At the PBEsol level, the (10-10) surface of RbK4CuSb2 in R-3m (8.5 Å film) shows a work function of 2.44 eV.
According to r2SCAN, cubic GaCuIrV(1 1 0) surface in F-43m (10.5 Å film) (remark: doubtful: the cells may be in different spin or electronic states, so their differences needn't come from the stated change) has a work function of 4.64 eV.
At the r²SCAN+SOC level, orthorhombic Ag2Au6Ge(0 1 0) surface in Cmmm (7.0 Å film) shows a work function of 4.89 eV.
According to SG4, hexagonal GaScMg(10-10) surface in P-62m (18.1 Å film) has a work function of 3.40 eV.